Calculated properties

Pd15PtIn4 (P4/mmm) by DFT-r2SCAN => average Bader charge of Pd -0.21 e, average Bader charge of Pt -0.24 e, average Bader charge of In 0.86 e
YTiAs (No. 129) by DFT-r2SCAN => Re(ε) at 633 nm 3.4, imaginary part of the dielectric function at 633 nm 12
CuSeO$_{4}$·5H$_{2}$O (No. 2) by r2SCAN+rVV10 => effective electron mass along a direction 11° from [010] 17 m_0
ScZnGaSn (No. 47) by DFT-r2SCAN => shortest Sc–Ga bond length 2.94 angstrom, shortest Zn–Sn bond length 2.94 angstrom
Mg$_{14}$CoVO$_{16}$ (No. 123) by r2SCAN+U => average atomic basin volume of magnesium from Bader analysis 4.5 Å^3, average atomic basin volume of cobalt from Bader analysis 8.8 Å^3, average atomic basin volume of vanadium from Bader analysis 9.3 Å^3, average atomic basin volume of oxygen from Bader analysis 13.7 Å^3
BSeF (No. 156) by r2SCAN+rVV10 => boron 2p occupation number per atom 1.5, band center ε_2p − E$_{VBM}$ of occupied B states -4.68 eV, selenium 4p occupation number per atom 4.0, band center ε_4p − E$_{VBM}$ of occupied Se states -2.90 eV, fluorine 2p occupation number per atom 5.4, band center ε_2p − E$_{VBM}$ of occupied F states -5.94 eV
Sr$_{5}$Zn$_{2}$Ga$_{5}$ (No. 12) by DFT-r2SCAN => zinc 3d occupation number per atom 10, normalized first moment of the occupied Zn 3d projected density of states about E$_{F}$ -7.27 eV, gallium 4s occupation number per atom 1.6, normalized first moment of the occupied Ga 4s projected density of states about E$_{F}$ -5.78 eV, gallium 4p occupation number per atom 2.9, normalized first moment of the occupied Ga 4p projected density of states about E$_{F}$ -1.31 eV
HfV2B6 (P6/mmm) by DFT-r2SCAN => bulk modulus B 273 GPa